Computed values

r2SCAN+rVV10 predicts that Mo4TeS7 in R3m has a hole effective mass mh* harmonically averaged over directions of 0.886 m_e and a mixing enthalpy with respect to R3m MoS2 and R3m MoTe2 of 12.65 meV per atom.
rVV10 gives a two-dimensional crystal of monoclinic bismuth selenide iodide in P21/m (number of layers: 1) a hole effective mass mh* harmonically averaged over directions of 0.978 m_e.
r2SCAN meta-GGA predicts that rhombohedral Mg2NiPdO6 in R3 (remark: doubtful: two programs disagree under PBEsol) has a hole effective mass mh* harmonically averaged over directions of 4.073 m_e.
DFT (PBEsol) gives Cd6S2Se3Te in P31m a hole effective mass mh* harmonically averaged over directions of 0.234 m_e, an arithmetic mean of the Voigt and Reuss shear moduli of 15.42 GPa, an E_Hill of 42.14 GPa, an elastic constant C11 of 74.24 GPa and an elastic constant C12 of 44.71 GPa.